Computed values

PET-MAD-S 1.6 (machine-learned potential) predicts that Cs₂LiInI₆ (No. 123) has a lowest optical phonon frequency at Γ (imaginary shown as negative) of -44.84 cm⁻¹.
PBE+D3(BJ) predicts that cadmium metastannate (CdSnO₃) (No. 155) has a lowest optical phonon frequency at Γ (imaginary shown as negative) of 87.78 cm⁻¹.
PET-OMAD-S (machine-learned potential) gives TaTiSi₂ (No. 65) a lowest optical phonon frequency at Γ (imaginary shown as negative) of -58.59 cm⁻¹.
PET-MAD-S 1.6 (machine-learned potential) gives Mg6SeTe5 (Cmmm) a lowest optical phonon frequency at Γ (imaginary shown as negative) of -69.14 cm⁻¹.
PBEsol gives zinc telluride (ZnTe) (No. 186) a lowest optical phonon frequency at Γ (imaginary shown as negative) of 38.57 cm⁻¹.
PBEsol+D3(BJ) gives selenium (Se) (No. 152) (+3% (0001) biaxial strain, out-of-plane dimension fixed) a lowest optical phonon frequency at Γ (imaginary shown as negative) of 130.8 cm⁻¹.
GFN1-xTB (tight binding) predicts that an isolated sheet of niobium disulphide (NbS₂) (under an in-plane biaxial strain of +3%) has a lowest optical phonon frequency at Γ (imaginary shown as negative) of 166.8 cm⁻¹.
Tersoff (force field) predicts that SiGe7 (P-43m) (+2% biaxial strain in the (110) plane, other dimensions held) has a lowest optical phonon frequency at Γ (imaginary shown as negative) of 154.3 cm⁻¹.
PBE predicts that In₃P₂Sb (No. 119) has a lowest optical phonon frequency at Γ (imaginary shown as negative) of 43.71 cm⁻¹.
PET-OMat-S (machine-learned potential) gives MgNiSc₄O₈ (No. 216) a lowest optical phonon frequency at Γ (imaginary shown as negative) of 116.7 cm⁻¹.
MACE-MPA-0 (machine-learned potential) gives Pb₂SbNbO₆ (No. 25) a lowest optical phonon frequency at Γ (imaginary shown as negative) of -123.5 cm⁻¹.
PBE+D3 gives BaClI (No. 216) a lowest optical phonon frequency at Γ (imaginary shown as negative) of 82.12 cm⁻¹.